First-principles data

RPBE//r2SCAN+rVV10 gives the reaction HI(g) → I(surface) + 1/2 H2(g) on initially clean TiN(100) after adsorption of 11.2 I atoms per nm² (0.71 nm² surface cell) (remark: not checked against measurements; a rebuilt layer, which a real surface needn't reach) a mean ΔE_rxn from zero up to this coverage of -0.39 eV.